DFT results

Formula, Symmetry, Functional, CBM effective mass [m_0]
BeMgPH, "P3m1, No. 156", TASK, 0.36